DFT results

| Formula | Functional | Remark | Result |
|---|---|---|---|
| monolayer 1T-HfSe2 | HSE06+D3(BJ)//r2SCAN+rVV10 | a thin slab's edges, which may be those of its other face | valence band maximum relative to the vacuum level -6.10 eV; conduction band minimum relative to the vacuum level -4.78 eV |
| Si(111), with one F on each top Si atom | r2SCAN+rVV10 | an idealized termination; a thin slab's edges, which may be those of its other face | valence band maximum relative to the vacuum level -6.69 eV |